DFT results

Task: estimate the r²SCAN on HSE06 geometries result for the (S(O)–S(O)) defect complex in monoclinic hafnium oxide (charge +1, spin 1/2, on the O site with 3 Hf at a mean 2.08 Å and the O site with 3 Hf at a mean 2.08 Å, about C1 symmetry, nucleus: Hf with 6 O at 2.04 to 2.25 Å and 1 S at 2.55 Å, 5.09 Å from the atom with the most spin) (remark: this charge is never the stable one).
Answer: net spin on the atom (in its Voronoi cell) 0.068 electrons